Q: What does LAK on r2SCAN geometries give for an O atom (bonded to 2 In and 2 Ga; 2.93 Å from the defect) at interstitial H (charge -1; as H on metal; nearest metals Ga at 1.5 Å, Ga at 2.5 Å, In at 2.6 Å, In at 3.0 Å and In at 3.1 Å) in a-In–Ga–Zn–O with cation ratio In:Ga:Zn = 2:2:1 (remark: such values missed their lab check; a learned potential made the glass; usually not the lowest form at this charge; includes a lasting rearrangement of the glass)?
A: The ¹⁷O C_Q is -3.56 MHz.

Task: estimate the rev-vdW-DF2 result for the elementary step C2H5* + * → C2H4* + H* on NiSi2(111) with Si termination (remark: not checked against measurements).
Answer: ΔE of reaction with adsorbates at infinite separation 0.57 eV